## amorphous InGaZnO₄, In atom (bonded to 6 O; 3.86 Å from the defect) at an O vacancy holding two H (charge 0; as two H on metals; the missing O was bonded to 2 Ga and 1 Zn; nearest metals Ga at 1.9 Å, Zn at 2.1 Å, Ga at 2.5 Å, Ga at 3.1 Å and Zn at 3.4 Å)
DFT (r2SCAN) results
remark: such values missed their lab check, which had only other elements; a learned potential made the glass; the sign means little, as η is near 1
quadrupole coupling C_Q of ¹¹⁵In: 205 MHz
field-gradient asymmetry η: 0.97